Calculated properties

According to hybrid DFT (HSE06), H interstitial at the NiGe(010)/Ge(001) interface (1.55×10¹⁴ atoms/cm²) (remark: another sort of site lies lower; an idealized interface; the same calculation in r2SCAN failed its lab check) has an energy relative to the main interface site (as an interstitial, in the interior of Ge) of 1.39 eV, an energy relative to the main interface site (in place of Ge, in the first atomic layer of NiGe) of -0.29 eV, an energy relative to the main interface site (as an interstitial, in the interface) of 0.00 eV and an energy relative to the main interface site (as an interstitial, in the interior of NiGe) of 0.46 eV.
According to r2SCAN+rVV10, hexagonal Ta5N6(0001)/rhombohedral CaPtF6(01-12) (remark: this method failed a lab check: work of separation) has a work of separation of 4.47 J/m².
According to r2SCAN with HSE06 band edges, a Hf2Pd/diamond(001) stack (remark: this method failed its lab check) has an electron barrier of 3.87 eV and a hole barrier of 1.43 eV.
According to r2SCAN+rVV10, Fm-3m MgSe(100) on I-42d AgAlSe2(101) has a work of separation of 0.33 J/m², a shortest distance across of 2.46 Å and an interface dipole of -0.80 eV.
According to r2SCAN+rVV10, tetragonal CrO2(101)/hexagonal BeO(10-10) has a shortest distance across of 1.62 Å and an interface dipole of -0.67 eV.
At the DFT (r2SCAN) level, a RhGa/AlGaN2(000-1) stack shows an interface energy of 2.30 J/m².
At the r2SCAN with hybrid band edges level, amorphous La0.9Ca0.1O1.24N0.14 deposited on GaN (remark: a learned potential made the glass) shows a hole barrier of -0.42 eV.
According to r2SCAN+rVV10 with dielectric-dependent hybrid r2SCAN band edges, tetragonal ZnSnAs2(110)/tetragonal CuGaTe2(110) (remark: not checked against measurements) has a valence offset (film less substrate) of -0.19 eV and a conduction offset (film less substrate) of -0.70 eV.
At the r2SCAN with hybrid band edges level, amorphous Ta0.9Si0.1O2.45 deposited on 4H-SiC (remark: a learned potential made the glass) shows a hole barrier of 2.338 eV.
According to DFT (r2SCAN), amorphous Sc0.5Si0.5O1.5N0.17 deposited on 4H-SiC (remark: a learned potential made the glass) has an insulator density of 2.927 g/cm³ and an insulator's optical permittivity of 3.142.
According to HSE06+SOC, InP0.4375As0.5625/Ga0.125In0.875As, pseudomorphic on InP(001) has an electron barrier from the first layer into the second of -0.200 eV, a hole barrier from the first layer into the second of -0.198 eV, a theoretical first layer's gap of 0.767 eV and a theoretical second layer's gap of 0.369 eV.
At the r2SCAN+rVV10 level, cubic YH2(110)/loellingite FeAs2(010) shows a shortest distance across of 2.53 Å and an interface dipole of -3.23 eV.
According to r2SCAN+rVV10 with HSE06 band edges, Cu3Au(111) deposited on LaAlO3(10−14) (rhombohedral perovskite structure) has an electron barrier of 1.77 eV.
At the r2SCAN+rVV10 level, TiSi2(001) [Fddd]/tetragonal BaMoO4(001) (remark: this method failed a lab check: work of separation) shows a work of separation of 1.24 J/m².
According to r2SCAN+rVV10, tetragonal MnIr(101)/tetragonal CrO2(101) has a work of separation of 2.95 J/m², a shortest distance across of 2.00 Å and a contact potential of -0.87 eV.
According to r2SCAN+rVV10 with HSE06 band edges, a cubic ZrRu(100) contact to zinc-blende ZnTe(110) (remark: this method failed a lab check: a barrier's change between two metals on one substrate) has an electron barrier of 1.52 eV and a hole barrier of 0.52 eV.